Computed values

Within DD-r2SCANH, zirconium germanate (ZrGeO4) (C2/c) is found to have a theoretical largest eigenvalue gap in the neighborhood of the Fermi level of 6.555 eV and a theoretical energy separation between the highest filled and lowest empty states of 6.555 eV. Within v2-sregTM, Ag9Cu (P4/m) (remark: doubtful: the k-mesh, or the interpolation on it, may be too coarse) is found to have an electronic DOS in a window of about ±0.2 eV centered on the Fermi energy of 0.271 states/eV per atom. Within r2SCANh, As_N in silver tetracyanoborate (AgBC4N4) (P-43m) (1 in 16) is found to have a theoretical largest eigenvalue gap in the neighborhood of the Fermi level of 4.655 eV and a theoretical energy separation between the highest filled and lowest empty states of 4.655 eV. Within HSE06, AgO21Ti7Zn6 (R3) (far pair) is found to have a theoretical largest eigenvalue gap in the neighborhood of the Fermi level of 2.364 eV, a theoretical energy separation between the highest filled and lowest empty states of 1.359 eV, a total magnetization of the cell of 2 μB and a maximum atom-resolved spin moment of 0.778 μB. Within BEEF-vdW, Cd substituting for Zn (site 2 of 2) in Sr2AuZn3 (Fmmm) (1 in 18) (remark: doubtful: it includes the strain energy of another functional's geometry) is found to have a substitution energy of 0.07 eV. Within HSE06, Cu_Ni in NiRu3 (P-6m2) (1 in 9) (remark: doubtful: it includes the strain energy of another functional's geometry) is found to have a substitution energy of -0.01 eV. A (100) film of VRh8 (about 8 Å thick ({110} on the underlying cubic axes), with Ni for the outermost Rh) was studied in LDA (remark: doubtful), where its work function Φ equals 4.51 eV. Within PBEsol, the (001) surface plane of Co4Ni5 (I4/mmm) (6.9 Å film) is found to have an electronic DOS in a window of about ±0.2 eV centered on the Fermi energy of 1.254 states/eV per atom, an electron spin polarization in an energy window around EF of -76.39 % and a maximum atom-resolved spin moment of 1.908 μB. The (110) surface plane of Au5Pt4 (I4/mmm) (6.0 Å film) was studied in r²SCAN, where its work function Φ equals 5.68 eV. Within LDA, the (100) surface plane of CsI5Tl4 (Immm) (9.9 Å film) (remark: doubtful: it includes the strain energy of another functional's geometry) is found to have a specific surface energy of 0.22 J/m^2. The (101) surface plane of AgAuIn4 (P4/mmm) (11.3 Å film) was studied in PBEsol, where its electronic DOS in a window of about ±0.2 eV centered on the Fermi energy equals 0.475 states/eV per atom. Within PBEsol, Al_Ga (5-fold site) in Ga6Pu (P4/nbm) (1 in 24) (remark: not the ground state) is found to have a substitution energy of 0.26 eV. The (10-10) surface plane of Bi2GaHf6 (P-62m) (6.6 Å film) was studied in PBEsol, where its work function Φ equals 3.93 eV. Within LDA, an isolated sheet of Mo4S5Se2Te (remark: doubtful) is found to have an E_vac − E_VBM of 5.67 eV. A (11-20) film of LiCeCu2P2 (about 8 Å thick, with Lu for the outermost Ce) was studied in HSE06 (remark: doubtful), where its E_vac − E_CBM equals 3.63 eV. The (010) surface plane of SbSc3Se2 (C2/c) (11.7 Å film) was studied in r2SCAN+SOC, where its work function Φ equals 3.71 eV. Al_Si (next to 1 Fe, 7 Hf and 1 Si) in FeHf2Si2 (C2/m) (1 in 12) was studied in r²SCAN, where its substitution energy equals 1.12 eV. Within vdW-DF-cx, a (110) film of Pd2Au8Ag (about 8 Å thick (on the ordered crystal's own axes)) is found to have a theoretical band gap Eg of 0.00 eV. Within HSE06, CsLiMnTe2 (I-4m2) (remark: not the ground state) is found to have a theoretical largest eigenvalue gap in the neighborhood of the Fermi level of 2.351 eV, a theoretical energy separation between the highest filled and lowest empty states of 2.351 eV and a maximum atom-resolved spin moment of 4.628 μB. Within r²SCAN, In_i^{0} in Bi2InSr (P4/mmm) (32-atom cell) is found to have an electronic DOS in a window of about ±0.4 eV centered on the Fermi energy of 0.432 states/eV per atom. Within PBEsol, Li_Ag (next to 8 Ag and 4 Ga) in Ag6AlGa (P4/mmm) (1 in 24) is found to have a substitution energy of -0.67 eV. Within LDA, Co_Ni (site 3 of 5) in AlAs3Ni12 (P4/mmm) (8.33% Co) is found to have an electronic DOS in a window of about ±0.4 eV centered on the Fermi energy of 0.796 states/eV per atom, a total magnetization of the cell of 0.001 μB and a maximum atom-resolved spin moment of 0.000 μB. An isolated sheet of stannous chloride (SnCl2) (C2/m) (1 layer) was studied in LDA, where its cleaving energy equals 0.38 J/m^2. P_O (site 7 of 9) in triclinic La2O9W2 (1 in 18) was studied in N12-SX, where its theoretical largest eigenvalue gap in the neighborhood of the Fermi level equals 2.163 eV, its theoretical energy separation between the highest filled and lowest empty states equals 2.163 eV, its total magnetization of the cell equals 1 μB and its maximum atom-resolved spin moment equals 0.354 μB. AsGa6P5 (P31m) was studied in PBEsol, where its CBM effective mass equals 0.17 m_e. Within HSE06, K2NiF4-type CrO4Sr2 is found to have a magnetic moment per atom of 0.29 μB/atom. Within TM, AsS5Zr4 (C2/m) (remark: doubtful: it includes the strain energy of another functional's geometry) is found to have a heat of formation of -1.57 eV atom⁻¹. InGeS3 (C2/m) was studied in r2SCAN+D3(BJ)-ATM, where its CBM effective mass equals 0.31 m_e. The (010) surface of CaCuIn2 (Cmcm) (10.6 Å film) was studied in LDA, where its electronic DOS in a window of about ±0.2 eV centered on the Fermi energy equals 0.357 states/eV per atom. Within LAK, Ga2Mg5Bi (I4/mmm) (remark: doubtful) is found to have an electronic DOS in a window of about ±0.4 eV centered on the Fermi energy of 0.291 states/eV per atom. Within PBEsol, Bi2Cd8CsP4Rb (C2/m) is found to have a heat of formation of -0.13 eV atom⁻¹. Within PBEsol+D3, the (100) surface of InAl4N5 (I-4) (14.2 Å film) is found to have an E_vac − E_CBM of 4.92 eV.